Computed values

- AgBSe2, neutral Se vacancy (4-fold site) in a sheet, 32-atom cell: DFT-HSE06 calculated largest energy gap near the Fermi level 1.819 eV, calculated E_gap (HOMO-LUMO) 1.819 eV